| crystal | symmetry | method | remark | result |
|---|---|---|---|---|
| orthorhombic B₆Ta₃Ti₂ | No. 65 | r2SCAN | - | mean atoms-in-molecules (AIM) charge on Ti 1.38 e; mean atoms-in-molecules (AIM) charge on Ta 1.19 e; mean atoms-in-molecules (AIM) charge on B -1.05 e |
| orthorhombic Co₅RhW₂ | No. 38 | r2SCAN | - | mean atoms-in-molecules (AIM) charge on W 0.78 e; mean atoms-in-molecules (AIM) charge on Co -0.17 e; mean atoms-in-molecules (AIM) charge on Rh -0.72 e |
| Tl2DyBiSe4 | P2/m | HSE06 | 4f levels left out | calculated Eg^dir 1.57 eV |
| triclinic MnO₇P₂ | No. 2 | r²SCAN+U | - | net spin moment 0.30 μ_B/atom |
| Ti2CoRh | Fm-3m | r2SCAN | - | magnetization 0.34 T; degree of spin polarisation at the Fermi energy 57 % |
| Ra2GdUO6 | Fm-3m | HSE06 | - | calculated VBM–CBM gap 4.07 eV |
| rhombohedral Pt₂RhSc₄Zn | No. 166 | r2SCAN | - | incompressibility 131 GPa |
| monoclinic O₈PdS₂ | No. 12 | r²SCAN+rVV10 | - | elastic stiffness constant C46 -3.0 GPa |
| hexagonal In₂NiY₆ | No. 189 | r2SCAN | - | calculated VBM–CBM gap 0.00 eV |
| tetragonal Al₄Ga₃MgSr₂ | No. 115 | r2SCAN | - | absorptive part of the interband relative permittivity at 0.5 eV 38; absorptive part of the interband relative permittivity at 0.75 eV 33; absorptive part of the interband relative permittivity at 1 eV 24; absorptive part of the interband relative permittivity at 1.25 eV 25; absorptive part of the interband relative permittivity at 1.5 eV 23; absorptive part of the interband relative permittivity at 2 eV 32 |
| rhombohedral As₄PS₃Sc₈ | No. 166 | r2SCAN | - | maximum ρλ over the transport axes 17.5 ×10⁻¹⁶ Ω m² |
| monoclinic CsKSSe₂Si | No. 12 | r²SCAN+rVV10 | - | conduction-band effective mass 1.10 m_e |
| CrB-type YSi | Cmcm | r2SCAN | - | average volume of yttrium atoms by Bader partitioning 16.8 Å3; average volume of silicon atoms by Bader partitioning 26.7 Å3 |
| orthorhombic RuScTi₂ | No. 71 | r2SCAN | - | elastic stiffness constant C44 63.0 GPa; elastic stiffness constant C55 80.3 GPa; elastic stiffness constant C66 55.1 GPa |
| rhombohedral Al₂GeNiO₆ | No. 146 | HSE06 | - | calculated Eg^dir 5.50 eV |
| tetragonal BaPtSr₃ | No. 107 | r²SCAN+rVV10 | - | absorptive part of the interband relative permittivity at 0.5 eV 43; absorptive part of the interband relative permittivity at 0.75 eV 39; absorptive part of the interband relative permittivity at 1 eV 33; absorptive part of the interband relative permittivity at 1.25 eV 23; absorptive part of the interband relative permittivity at 1.5 eV 17; absorptive part of the interband relative permittivity at 2 eV 8.0 |